rev-vdW-DF2 predicts that orthorhombic Al3InP3Sb (Pmm2) (uniaxial [001] strain of -1%) has an average volume per atom of 24.1 Å³ per atom.